Q: What does r2SCAN give for a (211)-oriented cubic Ir₃Si₇ surface (Im3̄m) (terminated by 4 Si over 2 Si and, on the other side, terminated by 2 Si over Ir₃Si₃)?
A: The avg. surface energy γ_s is 1.49 J/m^2 and the average isotropic surface stress (positive = tensile) is 0.2 N/m.

Task: estimate the r2SCAN result for a (101̄0)-oriented ψ-Au₃In₂ surface (terminated by Au over AuIn and, on the other side, terminated by AuIn over AuIn).
Answer: avg. surface energy γ_s 0.78 J/m^2 and average isotropic surface stress (positive = tensile) 0.9 N/m

Task: estimate the r2SCAN result for a (110)-oriented tetragonal MnFe₄SiB₂ surface (I4/mcm) (terminated by 2 Fe over Mn₂Si₂ and, on the other side, terminated by B over Fe₄B₂).
Answer: avg. surface energy γ_s 2.44 J/m^2 and average isotropic surface stress (positive = tensile) 3.3 N/m

Task: estimate the r2SCAN result for the (0001) surface of Al5C3N (P63/mmc) (ending in Al over C and, on the other side, ending in AlN over Al).
Answer: avg. surface energy γ_s 1.00 J/m^2, filled surface-state level above E_v 0.19 eV and average isotropic surface stress (positive = tensile) 3.6 N/m